Simulation summary

wurtzite GaN with Zn on 8.33% of the cation sites and Sn on 8.33% of the cation sites, stress-free, one quasi-random Ga40Zn4Sn4N48 cell, uniform polarization reversal through the layered hexagonal structure by r2SCAN+rVV10 -> transition-state cell volume normalised by the number of cation sites 22.87 Å³, lattice parameter ratio c/a of the transition-state structure 1.425, theoretical energy gap (at the transition state) 1.33 eV
amorphous ternary oxide containing gallium and zinc in a mole ratio of 2 to 1, Ga atom (bonded to 5 O; 3.54 Å from the defect) at an O vacancy (charge +2; the missing O was bonded to 2 Ga and 1 Zn; nearest metals Ga at 2.1 Å, Zn at 2.1 Å, Ga at 2.5 Å, Zn at 2.8 Å and Ga at 3.1 Å) by r2SCAN (remark: such values missed their lab check; a learned potential made the glass; includes a lasting rearrangement of the glass) -> C_Q(⁷¹Ga) 31.8 MHz, quadrupolar asymmetry parameter η_Q 0.08